Formula, System, Method, Remark, ⁶⁷Zn quadrupolar coupling constant C_Q [MHz], ηQ
a-GaZnO (Ga:Zn = 1:5), "Zn atom (neighbours O at 1.87, 1.94 and 1.95 Å; nearest metal Zn at 2.79 Å; 2.41 Å from the defect) at an O vacancy (charge +2; the missing O was bonded to 4 Zn; nearest metals Zn at 2.1 Å, Zn at 2.4 Å, Zn at 2.5 Å, Zn at 2.5 Å and Zn at 3.0 Å)", HSE06 on r²SCAN geometries, such values missed their lab check; a learned potential made the glass, 49.7, 0.54